First-principles data

Mo(CO)6 adsorbed on β-Si3N4(0001) with 6.0 F and 6.0 NH per nm², coverage 0.67 per nm², intact; RPA+rSE@PBEsol//r²SCAN+rVV10 (remark: not checked against measurements); adsorption energy, defined as E(adsorbate/surface) − E(surface) − E(free adsorbate): -0.51 eV